Calculated properties

* tetragonal HfMnAg in I4mm: DFT (PBEsol) DOS within ~0.2 eV of E_F 0.840 states/eV per atom, mean Fermi velocity ⟨v_F⟩ 3.068 10⁵ m/s, spin polarization near E_F -55.68 %, elastic stiffness coefficient c11 135.2 GPa, elastic stiffness coefficient c12 137.4 GPa, elastic stiffness coefficient c13 106.1 GPa
* trigonal Pu₂O₃ in P3̄m1: DFT (PBEsol) (remark: doubtful) DOS within ~0.2 eV of E_F 1.914 states/eV per atom, spin polarization near E_F 100 %
* monoclinic In₂AlP₃ in C2/m, (001) biaxial strain, ε = +2.25%: DFT (PBEsol) DOS within ~0.2 eV of E_F 0.316 states/eV per atom, total energy per atom referenced to zero strain 6.634 meV atom⁻¹, half-trace of the in-plane stress tensor (compression negative) 2.435 GPa
* cubic Li₂MgSn in F4̄3m: r2SCAN meta-GGA DOS within ~0.2 eV of E_F 0.041 states/eV per atom, G_H 30.22 GPa, aggregate Young's modulus Y (VRH) 71.99 GPa, elastic stiffness coefficient c11 57.06 GPa, elastic stiffness coefficient c12 29.75 GPa, elastic stiffness coefficient c44 51.01 GPa
* orthorhombic La₄ZnPdN₄ in Cmmm: SCAN DOS within ~0.2 eV of E_F 0.383 states/eV per atom
* TiAgAl3 in P3m1: r²SCAN+rVV10 DOS within ~0.2 eV of E_F 0.582 states/eV per atom
* RuFe2ZnC in P4/mmm: PBEsol+SOC DOS within ~0.2 eV of E_F 0.668 states/eV per atom, maximum local spin moment 1.877 Bohr magnetons, maximum absolute local orbital moment 0.060 Bohr magnetons
* rhombohedral CoPd₂PtS₆ in R3̄, with the lattice vectors of CoPd₂PtSe₆: DFT (PBEsol) DOS within ~0.2 eV of E_F 0.617 states/eV per atom
* monoclinic NbPt in P2/m, with the lattice vectors of NbRh: BLYP DOS within ~0.2 eV of E_F 0.664 states/eV per atom
* rhombohedral Ti₂Ta₅ in R3̄m, with the lattice vectors of Ti₂Mo₅: DFT-LDA DOS within ~0.2 eV of E_F 1.497 states/eV per atom
* trigonal MgIn₂S₃ in P3̄m1, with the lattice vectors of MgY₂S₃: HSE06 hybrid DFT DOS within ~0.2 eV of E_F 0.297 states/eV per atom
* orthorhombic VTiTaB₃ in Imm2: MS2 DOS within ~0.2 eV of E_F 0.267 states/eV per atom
* tetragonal MnAl₂ in P4/mmm: PBEsol+SOC DOS within ~0.2 eV of E_F 0.546 states/eV per atom, maximum local spin moment 1.399 Bohr magnetons, maximum absolute local orbital moment 0.023 Bohr magnetons
* TaRh5 in Cmmm, +1% biaxial strain in the (010) plane: DFT (PBEsol) DOS within ~0.2 eV of E_F 0.810 states/eV per atom, total energy per atom referenced to zero strain 3.878 meV atom⁻¹, half-trace of the in-plane stress tensor (compression negative) 4.314 GPa
* VMo3 in Fm-3m, at 7.5 GPa: HISS DOS within ~0.2 eV of E_F 0.360 states/eV per atom, mean Fermi velocity ⟨v_F⟩ 8.612 10⁵ m/s
* cubic AsTe in Fm3̄m: v2-sregTM DOS within ~0.2 eV of E_F 0.511 states/eV per atom, mean Fermi velocity ⟨v_F⟩ 15.26 10⁵ m/s